Calculated properties

At the HSE06@PBE level, Ba1 O6 Sn1 Zr2 [Amm2] shows a theoretical E_g (direct) of 4.505 eV.
According to DFT-r2SCAN, Pt2 S8 Sn1 Ti1 [C2/m] (+1.6% uniaxial deformation along [001]) has a theoretical E_g (direct) of 0.927 eV.
According to DFT-PBEsol, Al1 As1 In1 P1 [Pmm2] (P = 1.5 GPa) has a theoretical E_g (direct) of 1.147 eV.
At the GW (G0W0@PBEsol) level, C5H10N2O5 [C2/c] shows a theoretical E_g (direct) of 8.013 eV.
At the GW (G0W0@r²SCAN) level, Br2 I4 Sn3 [P-3m1] (P = 4 GPa) shows a theoretical E_g (direct) of 2.149 eV.
At the r²SCANh level, C10H12N2O8S2 [P-1] (+2% equibiaxial strain in (001), other strain components zero) shows a theoretical E_g (direct) of 4.689 eV.
According to TASK, Pb3CdSeTe3 [Cm] (at 4 GPa) has a theoretical E_g (direct) of 1.730 eV.
According to HSE12, ZnWO4 [P2/c] has a theoretical E_g (direct) of 4.947 eV.
According to DD-PBE0, cubic perovskite potassium metaniobate (+2% uniaxial deformation along [001]) has a theoretical E_g (direct) of 3.358 eV and a median energy of optical excitations of 6.339 eV.
At the HSE06+D3 level, SbSeBr [P63mc] shows a theoretical E_g (direct) of 1.541 eV, a shear modulus (VRH average) of 10.33 GPa, an isotropic Young's modulus in the Voigt–Reuss–Hill (VRH) scheme of 26.27 GPa, an elastic tensor component C11 of 58.69 GPa, an elastic tensor component C12 of 21.34 GPa and an elastic tensor component C13 of 6.83 GPa.
According to evGW0@r²SCAN, Al2 Br5 Cl1 [Pm] (remark: doubtful: differences from other cells or methods may come from unequal k-meshes, smearings or other settings) has a theoretical E_g (direct) of 7.486 eV.
Experimentally, unstrained AgInSe2 (I-42d) has a band gap of 1.2 eV. At the DFT-HSE06 level, chalcopyrite AISe [I-42d] (+0.8% uniaxial deformation along [001]) shows a theoretical E_g (direct) of 0.986 eV, a median energy of optical excitations of 5.446 eV, an energy relative to the unstrained structure of 0.141 meV per atom and a uniaxial stress σ (positive in tension) of 0.191 GPa.